At the HSE06-D3(BJ)//r2SCAN+rVV10 level, the etch step (*N)2(*NH)SiF + HF(g) + HF(g) → (*N)(*NH)SiF2 + *NH + HF(g) (HF breaking the Si-N back bond (to *N), with a second HF as the proton's relay) on β-Si3N4(0001) with 6.0 OH and 6.0 NH per nm² (1.50 nm² cell) (remark: r2SCAN+rVV10 missed its lab check on barriers; the surface is metastable, as it has a lower form) shows an activation barrier (from the adsorbed state) of 1.35 eV.
According to r2SCAN+rVV10, the etch step (*O)3SiF + H2O(g) → (*O)2SiF(OH) + *OH (H2O breaking the Si-O back bond; once the site has reacted with 1 HF) on bare (0001) surface of α-quartz SiO$_{2}$, capped by siloxane (Si–O–Si) bridges (1.44 nm² cell) (remark: this method missed its lab check on barriers) has an activation barrier (from the adsorbed state) of 1.31 eV, a transition-state energy (relative to the separated reactants) of 0.99 eV, a reverse barrier of 0.94 eV and an overall barrier (largest rise from any state to a later one) of 1.31 eV.
According to rev-vdW-DF2//r2SCAN+rVV10, the etch step (*Ge)GeH2F + HF(g) + H2O(g) → *GeH + GeH2F2(g) + H2O(g) (HF breaking the last Ge-Ge back bond, with H2O as the proton's relay) on H-Ge(111) surface with each top Ge atom singly terminated (1.25 nm² cell) (remark: r2SCAN+rVV10 missed its lab check on barriers; a higher saddle may lie on the way; the saddle covers only part of the step) has an activation barrier (from the adsorbed state) of 1.41 eV, a transition-state energy (relative to the separated reactants) of 0.49 eV and a reverse barrier (from the adsorbed products) of 0.94 eV.
At the RPBE//r2SCAN+rVV10 level, the etch step (*C)2(*CH)CH + CH3(g) → (*C)2(*CH)C• + CH4(g) (CH3• taking H) on diamond(100)-(2×1) with 1 H per dimer carbon (2 per dimer) (1.01 nm² cell) (remark: r2SCAN+rVV10 missed its lab check on barriers; semilocal DFT tends to lower or remove radicals' barriers) shows an activation barrier (from the adsorbed state) of 0.51 eV, a transition-state energy (relative to the separated reactants) of 0.53 eV and a reverse barrier (from the adsorbed products) of 0.69 eV.
At the rev-vdW-DF2 on r2SCAN+rVV10 geometries level, the reaction Si-Si + H2S → Si-SH + H-Si of one molecule with one Si-Si bond in hydrogenated amorphous silicon, with 10% H (modelled as H12Si108) (at one 2.45 Å bond picked for a low product, with the attacked Si bonded to 1 H and 3 Si, and the leaving Si to 4 Si at angles of 109°, 119° and 122° to the bond) (remark: barely checked against measurements; a learned potential made the glass; other bonds change too; probably about 0.2 eV too low, to judge by coupled cluster on molecules) shows an activation barrier (from the molecule's lowest state beside the bond) of 1.59 eV.
At the ωB97M-V//r2SCAN+rVV10 level, the reaction H2O → OH* + H* (dissociative adsorption) on clean GaAs(110) (1.35 nm² cell) (remark: r2SCAN+rVV10 missed its lab check on barriers) shows an activation barrier (from the adsorbed state) of 1.71 eV, a transition-state energy (relative to the separated reactants) of 0.78 eV and a reverse barrier of 0.81 eV.
According to rev-vdW-DF2//r2SCAN+rVV10, the ligand transfer F* + SnCl4 → Cl* + SnFCl3, which hands Cl to a top Hf atom (originally bonded to 6 F) on amorphous-phase HfF$_{4}$ (1.39 nm² cell) (remark: r2SCAN+rVV10 missed its lab check on barriers; a higher saddle may lie on the way; a lower path may exist; one site of one small amorphous model) has an activation barrier (from the adsorbed state) of 0.33 eV, a transition-state energy (relative to the separated reactants) of -0.20 eV, a reverse barrier (from the adsorbed products) of -0.01 eV and an overall barrier (largest rise from any state to a later one, desorption included) of 1.08 eV.
According to rev-vdW-DF2//r2SCAN+rVV10, the reaction C2H5* → H* + C2H4(g) (β-hydride elimination; the group's β H atom goes to a surface N atom that is three or more bonds from its site) at two bonded surface atoms (In-C2H5 and N-H) on otherwise unpassivated InN(10-10) surface (1.61 nm² cell) (remark: not checked against measurements) has an activation barrier of 0.98 eV and a reverse barrier (from the adsorbed products) of 1.10 eV.
At the r2SCAN on r2SCAN+rVV10 geometries level, the reaction Hf-O + NH3 → Hf-NH2 + H-O of one molecule with one Hf-O bond in amorphous phase of Hf$_{2}$Si$_{2}$O$_{5}$N$_{2}$ (at one 2.24 Å bond picked for a low transition state, with the attacked Hf bonded to 6 O, and the leaving O to 1 Si and 2 Hf at angles of 98° and 142° to the bond) (remark: barely checked against measurements; a learned potential made the glass; other bonds change too; probably about 0.2 eV too low, to judge by coupled cluster on molecules; the search is unsure in glasses with a metal; includes the molecule's move from another atom, where it may react more easily) shows an activation barrier (from the molecule's lowest state beside the bond) of 0.32 eV.
According to rev-vdW-DF2//r2SCAN+rVV10, the reaction H2 → H* + H* (dissociative adsorption) on bare wurtzite ZnO(10-10) (1.34 nm² cell) (remark: r2SCAN+rVV10 missed its lab check on barriers) has an activation barrier (from the adsorbed state) of 0.16 eV, a transition-state energy (relative to the separated reactants) of 0.02 eV and an overall barrier (largest rise from any state to a later one) of 0.16 eV.
At the r2SCAN on r2SCAN+rVV10 geometries level, the reaction Hf-O + NH3 → Hf-NH2 + H-O of one molecule with one Hf-O bond in amorphous phase of HfAl$_{2}$O$_{5}$ (at one 1.96 Å bond picked for a low product, with the attacked Hf bonded to 6 O, and the leaving O to 2 Hf at an angle of 139° to the bond) (remark: barely checked against measurements; a learned potential made the glass; other bonds change too; probably about 0.2 eV too low, to judge by coupled cluster on molecules; the search is unsure in glasses with a metal; includes the molecule's move from another atom, where it may react more easily; leaves out any barrier to the bond's final parting) shows an activation barrier (from the molecule's lowest state beside the bond) of 1.01 eV.
At the RPBE//r2SCAN+rVV10 level, the reaction SiH3* → SiH* + H2(g) (elimination from an adsorbed fragment; the group's H leaves with one of its own H atoms) at the two atoms of one dimer (Si-SiH3 and Si-H) on otherwise H-covered Si(001)-2×1 (2.36 nm² cell) (remark: not checked against measurements) shows an activation barrier (largest rise from a minimum to a saddle) of 2.10 eV and a reverse barrier (largest rise from a minimum to a saddle) of 0.22 eV.
According to r2SCAN+rVV10, the ligand transfer F* + HI → I* + HF, which hands I to a top Al atom (originally bonded to 2 O and 2 F) on amorphous Al$_{2}$O$_{3}$ with 7.2 F/nm² (1.11 nm² cell) (remark: this method missed its lab check on barriers; a lower path may exist; one patch of a glass that a learned potential made; the barrier may be largely the molecule's release from another site; the surface is metastable, as it has a lower form) has an activation barrier (from the adsorbed state) of 0.85 eV, a transition-state energy (relative to the separated reactants) of 0.27 eV, a reverse barrier (from the adsorbed products) of 0.18 eV and an overall barrier (largest rise from any state to a later one, desorption included) of 0.94 eV.
At the rev-vdW-DF2//r2SCAN+rVV10 level, the reaction Ga(C2H5)3(g) → Ga(C2H5)2* + C2H5* (dissociative adsorption) at the two atoms of one dimer (bare As and bare As) on clean AlAs(001) with the c(4×4)β reconstruction (the dimer is the middle one of its block, 1.28 nm² cell) (remark: r2SCAN+rVV10 missed its lab check on barriers) shows an activation barrier (from the adsorbed state) of 1.21 eV, a transition-state energy (relative to the separated reactants) of 0.47 eV and an overall barrier (largest rise from any state to a later one) of 1.21 eV.
According to RPBE//r2SCAN+rVV10, the reaction CoCp2 → Co(C5H5)* + C5H5* (dissociative adsorption) on clean Ir(111) (1.02 nm² cell) (remark: r2SCAN+rVV10 missed its lab check on barriers; a higher saddle may lie on the way; the saddle covers only a later part of the step; the saddle may be that of another motion) has an activation barrier (from the adsorbed state) of 1.46 eV and a transition-state energy (relative to the separated reactants) of 1.04 eV.
According to r2SCAN+rVV10, the reaction PH3(g) → PH2* + H* (dissociative adsorption; PH2 goes to the Al atom and H to the N atom) at two bonded surface atoms (bare Al and bare N) on clean AlN(10-10) surface (1.23 nm² cell) (remark: this method missed its lab check on barriers) has an activation barrier (from the adsorbed state) of 0.85 eV, a transition-state energy (relative to the separated reactants) of -0.31 eV and a reverse barrier of 2.17 eV.
According to r2SCAN+rVV10, the reaction NH3 → NH2* + H* (dissociative adsorption) on bare Cu(111) (0.88 nm² cell) (remark: this method missed its lab check on barriers) has an activation barrier (from the adsorbed state) of 1.59 eV, a transition-state energy (relative to the separated reactants) of 0.78 eV and a reverse barrier of 1.04 eV.
According to r2SCAN on r2SCAN+rVV10 geometries, the reaction Se-Se + HBr → Se-Br + H-Se of one molecule with one Se-Se bond in amorphous phase of GeSe$_{2}$ (at one 2.35 Å bond picked as typical, with the attacked Se bonded to 1 Se and 1 Ge, and the leaving Se to 1 Se and 1 Ge at an angle of 91° to the bond) (remark: barely checked against measurements; a learned potential made the glass; probably about 0.2 eV too low, to judge by coupled cluster on molecules) has an activation barrier (from the molecule's lowest state beside the bond) of 1.29 eV.
According to r2SCAN+rVV10, the ligand transfer F* + CCl4 → Cl* + CFCl3, which hands Cl to a top Al atom (originally bonded to 4 F and 2 O) on amorphous-phase AlOF (1.39 nm² cell) (remark: this method missed its lab check on barriers; a higher saddle may lie on the way; one site of one small amorphous model; the starting site has a lower form) has an activation barrier (from the adsorbed state) of 1.11 eV, a transition-state energy (relative to the separated reactants) of 0.55 eV and a reverse barrier (from an intermediate) of 0.12 eV.
At the ωB97M-V//r2SCAN+rVV10 level, the reaction OH* + H2S → SH* + H2O (surface group's replacement) on OH-terminated anatase TiO$_{2}$(001) with 4.7 terminal OH groups per nm² (1.28 nm² cell) (remark: not checked against measurements) shows an activation barrier (from the adsorbed state) of 0.84 eV, a transition-state energy (relative to the separated reactants) of 0.45 eV, a reverse barrier (from the adsorbed products) of 0.38 eV and an overall barrier (largest rise from any state to a later one, desorption included) of 1.07 eV.
According to RPBE//r2SCAN+rVV10, the reaction Bi(CH3)3(g) → Bi(CH3)2* + CH3* (dissociative adsorption; Bi(CH3)2 goes to the P atom and CH3 to the Ga atom) at two bonded surface atoms (bare Ga and bare P) on clean GaP(110) (1.25 nm² cell) (remark: r2SCAN+rVV10 missed its lab check on barriers) has an activation barrier (from the adsorbed state) of 1.10 eV, a transition-state energy (relative to the separated reactants) of 1.09 eV and a reverse barrier of 1.42 eV.
According to rev-vdW-DF2//r2SCAN+rVV10, the reaction SnH2* → SnH* + H* (decomposition of an adsorbed fragment; the group's H moves to a surface Ge atom that is bonded to its site) bridging neighbouring atoms of two dimers in one row (Ge and Ge) on Si(001)-2×1 surface terminated by a top layer of Ge, otherwise free of adsorbates (2.36 nm² cell) (remark: r2SCAN+rVV10 missed its lab check on barriers; the reference surface relaxed to a lower form) has an activation barrier of 0.47 eV and a reverse barrier of 0.83 eV.
According to RPBE//r2SCAN+rVV10, the etch step *GaF + *N + HF(g) + HF(g) → *GaF-F + *N-H + HF(g) (HF splitting its H-F bond over GaF and N, with a second HF as the proton's relay) on F/H-terminated GaN(10-10) (one F per surface Ga, one H per surface N) (0.99 nm² cell) (remark: not checked against measurements; a higher saddle may lie on the way; a lower path may exist; the molecule first splits at other atoms; the saddle covers only a later part of the step) has an activation barrier (from the adsorbed state) of 2.21 eV and a transition-state energy (relative to the separated reactants) of 1.92 eV.
At the rev-vdW-DF2 on r2SCAN+rVV10 geometries level, the reaction Sr-O + H2 → Sr-H + H-O of one molecule with one Sr-O bond in amorphous SrTiO3 (at one 2.54 Å bond picked for a low transition state, with the attacked Sr bonded to 7 O, and the leaving O to 1 Ti and 3 Sr at angles of 100°, 104° and 146° to the bond) (remark: barely checked against measurements; a learned potential made the glass; other bonds change too; probably about 0.2 eV too low, to judge by coupled cluster on molecules; the search is unsure in glasses with a metal; reducing the cations instead may be far more favourable; includes the molecule's move from another atom, where it may react more easily; the attacked bond doesn't fully break) shows an activation barrier (from the molecule's lowest state beside the bond) of 0.27 eV.
According to RPBE//r2SCAN+rVV10, the etch step (*N)(*O)2Si(NH2) + H2O(g) → (*O)2Si(NH2)(OH) + *NH (H2O breaking the Si-N back bond) on amorphous Si$_{2}$N$_{2}$O surface with 1.7 NH$_{2}$/nm², 3.4 OH/nm² and 3.4 NH/nm² (at the Si that starts bonded to O at 1.63, O at 1.64, N at 1.71 and N at 1.72 Å, whose 1.72 Å bond breaks, 1.18 nm² cell) (remark: r2SCAN+rVV10 missed its lab check on barriers; a higher saddle may lie on the way; its edge-sharing tetrahedra may be unusually reactive; one patch of a glass that a learned potential made; one site of one small amorphous model; the surface is metastable, as it has a lower form) has an activation barrier (from the adsorbed state) of 1.49 eV, a transition-state energy (relative to the separated reactants) of 1.20 eV and a reverse barrier of 0.66 eV.
At the RPBE//r2SCAN+rVV10 level, the ligand transfer F* + AlCl3 → Cl* + AlFCl2, which hands Cl to the added Al atom (originally bonded to 5 F) on α-AlF3(01-12) with one added AlF3 unit (1.92 nm² cell) (remark: r2SCAN+rVV10 missed its lab check on barriers; a higher saddle may lie on the way; a lower path may exist; the barrier may be largely the molecule's release from another site) shows an activation barrier (from the adsorbed state) of 1.20 eV, a transition-state energy (relative to the separated reactants) of 0.24 eV and a reverse barrier (from the adsorbed products) of 0.75 eV.
According to rev-vdW-DF2//r2SCAN+rVV10, the reaction Br* + H* → HBr(g) (recombinative desorption) at facing atoms of two dimer rows (Ge-Br and Sn-H) on H/Ge(001)-(2×1), H-covered everywhere but the reaction site (2.56 nm² cell) (remark: r2SCAN+rVV10 missed its lab check on barriers; a spin crossing wasn't calculated; a state with two lone dangling bonds may have a lower, spin-polarized form; no saddle was found) has an activation barrier of 2.05 eV.